Computed values

orthorhombic Zr₂WO₄(PO₄)₂, Cl_O defect, 8d site (0.15, 0.04, 0.93) by r2SCAN with HSE06 band edges => (+/0) donor level above the valence band 3.75 eV, (+/0) donor level below the conduction band 1.52 eV
GeS₂ (P4₂/nmc), Yb_Ge defect by HSE06 (remark: further charges may be stable) => (0/-) acceptor level above the valence band 0.53 eV, (0/-) acceptor level below the conduction band 1.73 eV
ordered W₀.₅Mo₀.₅Se₂ (Cmm2), Ni_W defect by r2SCAN+rVV10 with HSE06 band edges (remark: further charges may be stable) => number of unpaired electrons per defect of charge +1 1, number of unpaired electrons per defect of charge 0 0.00, number of unpaired electrons per defect of charge -1 1, number of unpaired electrons per defect of charge -3 1
ZnAlPSe (R3m), Mg_Al defect by r2SCAN with HSE06 band edges (remark: further charges may be stable) => (0/-) acceptor level above the valence band 0.33 eV, (0/-) acceptor level below the conduction band 2.59 eV
CdSiN₂(110) surface (I4̄2d), outermost layer N, subsurface CdSi by r2SCAN => E_surf 1.99 J/m^2
KTlBr₄(010) surface (Pnna), outermost layer half a plane of K, subsurface Br by r2SCAN+rVV10 => E_surf 0.22 J/m^2
Sr2BiScO6 (P21/c), Eu on Sr's site, in the growth that favours it most by r2SCAN with HSE06 band edges => midgap formation energy -0.12 eV
Ti2.25Fe0.75AlC (Pm-3m), random alloy by r2SCAN => cell volume per atom 13.8 A^3/atom
Zn₃Mo₂O₉ (P2₁/m), Hᵢ defect by DD-RSH-CAM (remark: further charges may be stable) => (+/0) donor level above the valence band 4.38 eV, (+/0) donor level below the conduction band 2.15 eV, (0/-) acceptor level above the valence band 6.06 eV, (0/-) acceptor level below the conduction band 0.47 eV
Rb₂PbO₃ (Pnma), Ba_Rb defect, growth conditions most conducive to defect formation by r2SCAN with HSE06 band edges (remark: further charges may be stable) => midgap formation energy -0.24 eV
ordered ZnTe₀.₅Se₀.₅ (I4̄2d), Va_Te defect by HSE06 => (2+/0) transition level above the valence band 1.16 eV, (2+/0) transition level below the conduction band 1.13 eV, (0/2-) transition level above the valence band 1.86 eV, (0/2-) transition level below the conduction band 0.42 eV
BeAs₂ (C2/c), Te_As defect, at (0.24, 0.31, 0.25), Wyckoff 8f, defect E_form minimized over allowed chemical potentials by r2SCAN with HSE06 band edges => midgap formation energy 1.07 eV
MgHfCl₆ (P3̄1c) by r2SCAN+rVV10 => electron affinity of the monolayer 3.79 eV, layer height h from lowest to highest nucleus 2.82 Å, single-layer strain on separation from the parent crystal 0.2 %, bulk interlayer spacing 5.85 Å, shortest interlayer contact 3.67 Å
Y₄AuAl₁₂(110) surface (Im3̄m), outermost layer half a plane of Al, subsurface Y₂AuAl₂ by r2SCAN => WF 4.02 eV
α-Sr3(PO4)2 (R-3m), self-trapped hole by r2SCAN => stabilisation energy of the self-trapped state 0.99 eV, Et − Ev 2.85 eV, lattice deformation energy 1.86 eV, hopping energy barrier E_hop 0.06 eV
ordered ZnGe₀.₅Si₀.₅N₂(001) surface (P2₁), outermost layer N, subsurface ZnGe by r2SCAN => surface relaxation Δz of the outer N atoms (relative to the slab center, outward positive) 0.10 Å